Simulation summary

Within SevenNet-0 (machine-learned potential), BeCu₂SnSe₂S₂ in C2 is found to have a volume of 20.3 Å³ per atom.